DFT results

r2SCAN meta-GGA run on sphalerite-type Al0.83Sc0.17N with Y occupying 16.7% of the cation sublattice, no applied stress, one SQS realization with cell contents Al32Sc8Y8N48 (remark: not checked against measurements) finished: total energy relative to the wurtzite structure = 107.6 meV per formula unit
r2SCAN+rVV10 run on rock salt AlN with La on 8.33% of the cation sites, stress-free, one quasi-random Al44La4N48 cell (remark: this method missed its lab check) finished: total energy relative to the wurtzite structure = 436.3 meV per formula unit
r2SCAN meta-GGA run on dysprosium-doped AlN, rocksalt phase, doping level 33.3% of cation sites, no applied stress, one SQS realization with cell contents Al32Dy16N48 (remark: the same calculation in r2SCAN+rVV10 missed its lab check) finished: total energy relative to the wurtzite structure = 348.2 meV per formula unit
DFT-LDA run on zinc-blende-type AlN alloyed with Mg and Ta at cation fractions of 25% and 12.5%, respectively, no applied stress, one SQS realization with cell contents Al30Mg12Ta6N48 (remark: not checked against measurements) finished: total energy relative to the wurtzite structure = 88.6 meV per formula unit
HSE06 on r2SCAN+rVV10 geometries run on zinc blende Zn0.67Mg0.33O with uncompensated vacancies on 6.25% of the O sites, stress-free, one quasi-random Zn32Mg16O45 cell (remark: not checked against measurements) finished: total energy relative to the wurtzite structure = 31.4 meV per formula unit
r2SCAN meta-GGA run on Zn/Hf co-doped rocksalt AlN with 12.5% Zn and 12.5% Hf on the cation sites, no applied stress, one SQS realization with cell contents Al36Zn6Hf6N48 (remark: the same calculation in r2SCAN+rVV10 missed its lab check) finished: total energy relative to the wurtzite structure = 300.2 meV per formula unit
DFT (PBEsol) run on sphalerite-type AlN with In occupying 4.17% of the cation sublattice, no applied stress, one SQS realization with cell contents Al46In2N48 (remark: not checked against measurements) finished: total energy relative to the wurtzite structure = 40.0 meV per formula unit
HSE06 on r2SCAN+rVV10 geometries run on erbium-doped AlN, rocksalt phase, doping level 41.7% of cation sites, no applied stress, one SQS realization with cell contents Al28Er20N48 (remark: the same calculation in r2SCAN+rVV10 missed its lab check) finished: total energy relative to the wurtzite structure = 241.6 meV per formula unit
DFT-LDA run on cubic (zinc blende) Al0.67Sc0.33N with 12.5 cation% substitutional Zn and compensating N vacancies (4.17% of N sites), no applied stress, one SQS realization with cell contents Al26Sc16Zn6N46 (remark: not checked against measurements) finished: total energy relative to the wurtzite structure = 105.4 meV per formula unit
r2SCAN+rVV10 run on Na/Al co-doped rocksalt ZnO with 16.7% Na and 16.7% Al on the cation sites, no applied stress, one SQS realization with cell contents Zn32Na8Al8O48 (remark: this method missed its lab check) finished: total energy relative to the wurtzite structure = 9.7 meV per formula unit
HSE06 on r2SCAN+rVV10 geometries run on Be/Hf co-doped rocksalt AlN with 16.7% Be and 16.7% Hf on the cation sites, no applied stress, one SQS realization with cell contents Al32Be8Hf8N48 (remark: the same calculation in r2SCAN+rVV10 missed its lab check) finished: total energy relative to the wurtzite structure = 219.9 meV per formula unit
r2SCAN+rVV10 run on sphalerite-type ZnO with Mg occupying 4.17% of the cation sublattice, no applied stress, one SQS realization with cell contents Zn46Mg2O48 (remark: not checked against measurements) finished: total energy relative to the wurtzite structure = 18.4 meV per formula unit
DFT-LDA run on sphalerite-type AlN with B occupying 25% of the cation sublattice, no applied stress, one SQS realization with cell contents Al36B12N48 (remark: not checked against measurements) finished: total energy relative to the wurtzite structure = 64.4 meV per formula unit
r2SCAN meta-GGA run on sphalerite-type AlN with Sc occupying 12.5% of the cation sublattice, no applied stress, one SQS realization with cell contents Al42Sc6N48 (remark: not checked against measurements) finished: total energy relative to the wurtzite structure = 67.0 meV per formula unit
DFT-LDA run on zinc blende Al0.75Sc0.25N with La on 4.17% of the cation sites, stress-free, one quasi-random Al34Sc12La2N48 cell (remark: not checked against measurements) finished: total energy relative to the wurtzite structure = 108.3 meV per formula unit
r2SCAN+rVV10 run on sphalerite-type Ga0.75Sc0.25N with Al occupying 50% of the cation sublattice, no applied stress, one SQS realization with cell contents Al24Sc12Ga12N48 (remark: not checked against measurements) finished: total energy relative to the wurtzite structure = 76.2 meV per formula unit
DFT-LDA run on sphalerite-type AlN with In occupying 25% of the cation sublattice, no applied stress, one SQS realization with cell contents Al36In12N48 (remark: not checked against measurements) finished: total energy relative to the wurtzite structure = 30.8 meV per formula unit
HSE06 on r2SCAN+rVV10 geometries run on halite-structured GaN with a cation-site Zn occupancy of 8.33% and an anion-site O occupancy of 8.33%, no applied stress, one SQS realization with cell contents Ga44Zn4N44O4 (remark: the same calculation in r2SCAN+rVV10 missed its lab check) finished: total energy relative to the wurtzite structure = 871.3 meV per formula unit
DFT-LDA run on Zr-doped layered hexagonal GaN with charge-compensating cation vacancies (Zr on 12.5%, vacancies on 4.17% of cation sites), layers held flat, no applied stress, one SQS realization with cell contents Ga40Zr6N48 (remark: not checked against measurements) finished: total energy relative to the wurtzite structure = 300.5 meV per formula unit
DFT (PBEsol) run on layered hexagonal (held flat) AlN with Gd on 33.3% of the cation sites, stress-free, one quasi-random Al32Gd16N48 cell (remark: not checked against measurements) finished: total energy relative to the wurtzite structure = 208.8 meV per formula unit
r2SCAN meta-GGA run on zinc blende GaN with Sc on 4.17% of the cation sites, stress-free, one quasi-random Ga46Sc2N48 cell (remark: not checked against measurements) finished: total energy relative to the wurtzite structure = 18.5 meV per formula unit
DFT-LDA run on rock-salt phase of Al0.75Sc0.25N containing 18.8 at.% Be (cation basis) with a compensating N-site vacancy fraction of 6.25%, no applied stress, one SQS realization with cell contents Al27Sc12Be9N45 (remark: the same calculation in r2SCAN+rVV10 missed its lab check) finished: total energy relative to the wurtzite structure = 31.3 meV per formula unit
r2SCAN meta-GGA run on zinc blende AlN with Er on 25% of the cation sites, stress-free, one quasi-random Al36Er12N48 cell (remark: not checked against measurements) finished: total energy relative to the wurtzite structure = 110.9 meV per formula unit
DFT-LDA run on scandium-doped AlN, rocksalt phase, doping level 37.5% of cation sites, no applied stress, one SQS realization with cell contents Al30Sc18N48 (remark: the same calculation in r2SCAN+rVV10 missed its lab check) finished: total energy relative to the wurtzite structure = -21.5 meV per formula unit